Simulation summary

* Sc3Ni2Zn [P4/mmm], -1.2% biaxial strain in the (100) plane: PET-OMat-S (machine-learned potential) lowest ω<sub>opt</sub>(Γ) (< 0 if imaginary) 88.78 1/cm
* TlAt [Fm-3m]: HSE atomic volume 46.6 Å³ per atom